LDA run on scheelite-type zirconium silicate, K on the Zr site (K_Zr), 1 out of 4 finished: M_tot per cell = 3 μ_B, maximum site-projected spin moment = 0.368 μ_B
HSE06 run on In4GaAs3Sb2 (Cm, #8), neutral vacancy on the Sb sublattice (V_Sb) (next to 1 Ga and 3 In), 30 atoms per supercell (remark: doubtful) finished: M_tot per cell = 0.500 μ_B, maximum site-projected spin moment = 0.069 μ_B
LDA run on CsLaPbF6 (P3), neutral F vacancy (8-fold site), 27-atom cell finished: M_tot per cell = 1 μ_B, maximum site-projected spin moment = 0.493 μ_B
PBEsol run on Tl3TiOF5 (P1, #1), Sb on the Ti site (Sb_Ti), 1 out of 4 finished: M_tot per cell = 1 μ_B
PBEsol+D3(BJ) run on BaSrTl2I6 (R3, #146), neutral Ba-on-Tl antisite defect (Ba_Tl) (site 2 of 2), 30 atoms per supercell finished: M_tot per cell = 1 μ_B, maximum site-projected spin moment = 0.091 μ_B
PBEsol run on Bi4Ge3O12 (bismuth germanate) (I-43d, #220), Cr on the Bi site (Cr_Bi), 1 out of 8 finished: M_tot per cell = 3 μ_B, maximum site-projected spin moment = 2.432 μ_B
r2SCAN+rVV10 run on Ga2TeS (Cm, #8), Zn on the Ga site (Zn_Ga) (site 1 of 6), 1 out of 18 (remark: doubtful) finished: M_tot per cell = 0.500 μ_B, maximum site-projected spin moment = 0.073 μ_B
r2SCAN run on Ba3UAgS6 (R-3c, #167), Zn on the Ag site (Zn_Ag), 1 out of 4 finished: M_tot per cell = 5 μ_B, maximum site-projected spin moment = 1.435 μ_B
PBEsol run on NaBiF6 (sodium hexafluorobismuthate) (R-3, #148), neutral vacancy on the F sublattice (V_F), 32 atoms per supercell (remark: doubtful: it relaxed to a cell whose proportions differ from the given one's by over 8%) finished: M_tot per cell = 1 μ_B, maximum site-projected spin moment = 0.166 μ_B
r2SCAN+rVV10 run on HCrO2 (Cc, #9), neutral vacancy on the H sublattice (V_H), 32 atoms per supercell finished: M_tot per cell = 0.915 μ_B, maximum site-projected spin moment = 2.526 μ_B
HSEsol run on Ta3WO6 (R3, #146), vanadium on the Ta site (site 3 of 3), 1 out of 12 finished: M_tot per cell = 0.004 μ_B, maximum site-projected spin moment = 2.193 μ_B
HSE06 run on HfTiV2Se8, neutral vacancy on the Se sublattice (v_Se) (next to 2 Hf and 1 V) in a sheet, 36 atoms per supercell (remark: doubtful) finished: M_tot per cell = 8.001 μ_B
r2SCAN run on YSc2GaN4 (Pm, #6), Mg on the Sc site (Mg_Sc) (site 2 of 2), 1 out of 8 (remark: doubtful: the moment doesn't fit the electron count, so bands are partly filled on this k-mesh) finished: M_tot per cell = 0.523 μ_B, maximum site-projected spin moment = 0.099 μ_B
r2SCAN run on tetragonal SrTiO3 (I4/mcm), Re substituting for Ti, 1 in 8 finished: M_tot per cell = 3 μ_B
r2SCAN+rVV10 run on MgCrGaS4 (Imma, #74), neutral Ga-on-Cr antisite defect (Ga_Cr), 28 atoms per supercell finished: M_tot per cell = 9 μ_B, maximum site-projected spin moment = 2.872 μ_B
LDA run on Ba3SiO5 (I4/mcm), Na substituting for Si, 1 in 4 finished: M_tot per cell = 3 μ_B, maximum site-projected spin moment = 0.462 μ_B
PBEsol run on Fe7InN2 (Fm-3m, #225), Si on the In site (Si_In), 1 out of 4 (remark: doubtful) finished: M_tot per cell = 43.58 μ_B
r2SCAN+D3(BJ) run on LaTaO4 (Cmc21), Cd substituting for Ta, 1 in 4 finished: M_tot per cell = 3 μ_B, maximum site-projected spin moment = 0.775 μ_B
rSCAN run on monoclinic sodium hydroxide, neutral vacancy on the H sublattice (V_H), 24 atoms per supercell finished: M_tot per cell = 1 μ_B, maximum site-projected spin moment = 0.721 μ_B
LDA run on MgZn2S3 (Cm, #8), In on the Zn site (In_Zn), 1 out of 10 finished: M_tot per cell = 0.917 μ_B, maximum site-projected spin moment = 0.279 μ_B
r2SCAN run on K3Cd3OCl8 (P1, #1), pair in the close arrangement finished: M_tot per cell = 2 μ_B, maximum site-projected spin moment = 0.807 μ_B
r2SCAN+D3(BJ) run on Ba2BiTaO6 (R-3), Ru substituting for Ta, 1 in 4 finished: M_tot per cell = 3 μ_B, maximum site-projected spin moment = 1.835 μ_B
r2SCAN+D3(BJ) run on HfTiGe2O8 (P2, #3), neutral vacancy on the Ge sublattice (V_Ge) (site 2 of 2), 24 atoms per supercell finished: M_tot per cell = 4 μ_B, maximum site-projected spin moment = 0.785 μ_B
r2SCAN+rVV10 run on MnFeAl2 (Fm-3m, #225), neutral vacancy on the Al sublattice (V_Al), 32 atoms per supercell (remark: doubtful) finished: M_tot per cell = 40.36 μ_B
r2SCAN run on Ca2CdO3 (P-3m1, #164), N on the O site (N_O) (next to 3 Ca and 3 Cd), 1 out of 12 finished: M_tot per cell = 0.999 μ_B
N12 run on Cs3Li2Br5 (Imm2), neutral Br vacancy (14-fold site), 30-atom cell (remark: doubtful) finished: M_tot per cell = 0.329 μ_B, maximum site-projected spin moment = 0.009 μ_B
MS-B86bl run on thortveitite-type In2Ge2O7 (C2/m), Li substituting for Ge, 1 in 6 finished: M_tot per cell = 3 μ_B, maximum site-projected spin moment = 0.774 μ_B
GAM run on trirutile nickel tantalate, Zn on the Ta site (Zn_Ta), 1 out of 8 (remark: doubtful: the moment doesn't fit the electron count, so bands are partly filled on this k-mesh) finished: M_tot per cell = 5.402 μ_B, maximum site-projected spin moment = 1.585 μ_B
LDA run on Na2LiScCl6 (R3, #146), neutral vacancy on the Cl sublattice (V_Cl) (site 2 of 2), 40 atoms per supercell finished: M_tot per cell = 0.998 μ_B, maximum site-projected spin moment = 0.382 μ_B
HISS run on CrHfCN (P4/mmm, #123), Pb on the Hf site (Pb_Hf), 1 out of 8 finished: M_tot per cell = 0.000 μ_B, maximum site-projected spin moment = 2.688 μ_B
r2SCAN run on Sr3VN3 (Cmcm, #63), neutral vacancy on the N sublattice (v_N) (site 1 of 2), 28 atoms per supercell finished: M_tot per cell = 1 μ_B
r2SCAN run on La2Co3RuGe4 (P-4m2), neutral Co vacancy (site 2 of 3), 30-atom cell (remark: doubtful) finished: M_tot per cell = 3.28 μ_B